Q: What does r2SCAN give for Ir substituting for Co in Ca2CoCuN2 (Pmmm) (1 in 4)?
A: The total magnetic moment per cell is 0.051 μ_B and the largest on-site spin moment is 1.520 μ_B.

Q: What does r2SCAN give for a neutral interstitial Li atom (Liᵢ) in CoC₆N₆H₃ (hexacyanocobaltic acid) (P3̄1m, #162) (32-atom host supercell)?
A: The total magnetic moment per cell is 1 μ_B and the largest on-site spin moment is 0.835 μ_B.

Q: What does SCAN+rVV10 give for a neutral Cd-site vacancy (V_Cd) (site 3 of 4) in Cd₄ZnSeTe₄ (Cm, #8) (30-atom host supercell) (remark: doubtful: the moment doesn't fit the electron count, so bands are partly filled on this k-mesh)?
A: The total magnetic moment per cell is 0.997 μ_B and the largest on-site spin moment is 0.165 μ_B.

Task: estimate the r2SCAN+rVV10 result for Ni-site Rh (Rh_Ni) in BaNiO₂ (Cmcm, #63) (on 1 of 8 sublattice sites).
Answer: total magnetic moment per cell 1 μ_B and largest on-site spin moment 0.410 μ_B